First-principles data

- orthorhombic K3B2TaNb2O12 [No. 38]: GGA-PBE (remark: doubtful: it includes the strain energy of another functional's geometry) formation energy -2.56 eV per atom